Simulation summary

H-covered 4H-SiC(11-20), reaction H* + H* → H2(g) (recombinative desorption) at two bonded surface atoms (Si-H and C-H), 1.07 nm² cell by r2SCAN+rVV10 => ZPVE correction to the activation barrier -0.16 eV, zero-point vibrational contribution to the energy of reaction to the separated products -0.27 eV
GaAs [F-43m], Bi on As's site at the coherent twin boundary on (111), a rotation twin, charge 0 by r2SCAN (VASP) => QTAIM charge of Bi in the site adjacent to the fault plane -0.3 e, minimum Bi–Ga separation for the site nearest the fault plane 2.640 Å, off-center displacement of Bi at the site closest to the fault plane 0.01 Å, Bader charge of Bi far from the fault -0.3 e, minimum Bi–Ga distance far from the fault plane 2.639 Å, off-center displacement of Bi far from the fault 0.00 Å
cleavage of hydrogen from surface-bound CH<sub>2</sub>NH<sub>2</sub>, with CHNH<sub>2</sub> and H both staying adsorbed, on tetragonal MoSi<sub>2</sub>(112) terminated by silicon by harmonic transition-state theory on r2SCAN+rVV10//rev-vdW-DF2 (remark: the same calculation in rev-vdW-DF2 missed its lab check on barriers; the surface itself rearranges) => log10(k<sub>rev</sub>/s⁻¹) at 300 °C, per site at unit coverages 1.9
bimolecular gas-phase addition step HCl + MoO2F2 → MoO(OH)ClF2 by CCSD(T)//ωB97X-D3(BJ) (remark: not checked against measurements; part of the path wasn't followed, so the barrier may be higher; its basis overbinds saddles with such heavy atoms, so the barrier is probably too low) => ΔH‡(298 K) relative to separated reactants on the singlet surface 58.8 kJ mol⁻¹